1. amorphous 67.5SiO2–25.8B2O3–6.6P2O5 (mol%): r2SCAN+rVV10 (remark: a learned potential made the glass) high-frequency dielectric constant 2.15, static relative permittivity 3.73